Relaxed structures from a DFT study of these cases:
- bulk polar (Pca21) ZrO2; stress-free
- bulk fluorite-type CoSi2; stress-free
- a shorted capacitor of polar (Pca21) ZrO2 (001) between Co-ended CoSi2(001) electrodes; 8 cation planes thick, fluorite-type CoSi2 strained to fit the film, abrupt single-domain model

They can include metastable forms, forms that only their symmetry keeps from distorting, and reference structures, such as a clean host or a free molecule. Many lattices were held, and may come from another functional. Learned potentials proposed many of the starting structures, and made any amorphous part.

A periodic stack of film and electrode (16 Co, 64 O, 24 Si and 32 Zr atoms), relaxed in r2SCAN+rVV10 with its third lattice vector free:
136
Lattice="5.2694 5.0591 0 -5.2694 5.0591 0 -0.2366 -5.272 29.7236" pbc="T T T"
Zr -0.297 9.77 0
O 0.563 1.451 0.539
O -2.061 5.779 0.564
O 3.186 5.834 0.592
O 1.262 3.898 1.041
O -1.38 3.438 1.227
O -4.041 3.729 1.283
O -1.378 8.435 1.27
Zr 0.037 2.444 2.463
Zr -2.594 4.823 2.505
Zr 2.659 4.858 2.468
Zr -0.007 7.605 2.65
O 1.797 6.59 3.031
O -0.812 0.732 3.098
O 1.845 1.531 3.065
O -0.795 5.79 3.05
O -1.525 3.44 3.738
O 1.105 3.872 3.671
O 3.742 3.478 3.782
O -4.149 3.919 3.79
Zr 2.314 2.496 5.043
Zr -0.305 4.836 5.016
Zr -0.321 -0.197 5.085
Zr -2.935 2.514 5.06
O 0.499 6.633 5.533
O 0.513 1.565 5.6
O -2.115 5.795 5.58
O 3.143 5.807 5.606
O -1.399 3.462 6.273
O 3.857 3.455 6.289
O -4.037 3.896 6.293
O 1.231 3.912 6.25
Zr 0.027 2.512 7.577
Zr 2.658 4.85 7.579
Zr -2.603 4.854 7.576
Zr 0.023 7.571 7.579
O -0.792 0.733 8.094
O 1.845 1.572 8.097
O -0.79 5.794 8.101
O 1.838 6.63 8.089
O -1.513 3.456 8.805
O 3.759 3.457 8.812
O -4.148 3.907 8.811
O 1.121 3.907 8.8
Zr -0.313 -0.205 10.101
Zr -2.949 2.512 10.099
Zr 2.322 2.51 10.101
Zr -0.313 4.855 10.099
O -2.143 0.72 10.59
O 0.494 1.588 10.593
O -2.14 5.779 10.596
O 0.493 6.646 10.595
O -1.413 3.452 11.334
O 3.856 3.453 11.337
O -4.048 3.914 11.337
O 1.222 3.915 11.332
Zr 0.036 2.508 12.612
Zr -2.6 4.86 12.61
Zr 2.669 4.862 12.611
Zr 0.035 7.569 12.612
O -0.742 0.68 13.032
O -3.377 1.63 13.036
O 1.894 1.629 13.035
O -0.743 5.743 13.039
O 1.15 -1.126 13.863
O -1.487 3.44 13.859
O 3.784 3.439 13.863
O 1.148 3.934 13.858
Zr -0.327 -0.182 15.078
Zr -2.96 2.495 15.078
Zr 2.306 2.498 15.078
Zr -0.327 4.879 15.075
O -2.262 0.583 15.325
O 3.014 0.593 15.339
O 0.373 1.73 15.323
O 0.378 6.785 15.339
O 1.171 -1.097 16.402
O -1.469 3.423 16.394
O 3.803 3.409 16.404
O 1.164 3.962 16.395
Zr 0.044 -2.616 17.442
Zr -2.602 -0.132 17.433
Zr 2.671 -0.119 17.438
O -0.62 0.529 17.363
O -3.243 1.787 17.378
O 2.007 1.79 17.379
Zr 0.025 2.444 17.431
O -0.615 5.589 17.402
Co -0.269 -0.051 19.132
Co -2.873 2.39 19.141
Co 2.334 2.4 19.147
Co -0.255 4.978 19.17
Si -1.591 -1.362 20.389
Si 1.058 -1.358 20.381
Si -1.58 3.686 20.445
Si -4.206 1.168 20.518
Si -1.572 1.177 20.53
Si 1.022 1.173 20.528
Si 3.669 1.174 20.509
Si 1.055 3.699 20.471
Co -0.258 -2.574 21.863
Co -2.849 -0.119 21.886
Co 2.337 -0.13 21.866
Co -0.269 2.446 21.926
Si -4.159 1.203 23.141
Si 3.616 1.215 23.126
Si 1.042 1.147 23.245
Si -1.598 3.708 23.242
Si 1.054 3.726 23.233
Si -1.57 -1.362 23.293
Si 1.062 -1.372 23.309
Si -1.568 1.162 23.293
Co -0.287 5.193 24.554
Co -0.225 -0.073 24.722
Co 2.346 2.34 24.732
Co -2.93 2.323 24.757
Si -1.713 3.844 25.714
Si 1.072 3.816 25.711
Si -1.533 -1.433 25.88
Si 1.009 -1.435 26.095
Si 3.689 1.131 26.249
Si -1.639 0.966 26.283
Si 1.135 1.02 26.282
Si -4.216 1.145 26.289
O -0.336 3.191 26.426
Co -3.005 -0.474 27.374
Co 2.448 -0.379 27.425
Co -0.282 -2.554 27.507
Co -0.221 2.051 27.834
O -1.781 -1.693 28.428
O -1.904 3.402 28.522
O 0.917 3.699 28.516
Zr -0.557 -0.523 29.615
O 0.299 1.291 29.59
Zr 2.137 -2.833 29.661
Zr 2.152 2.332 29.665
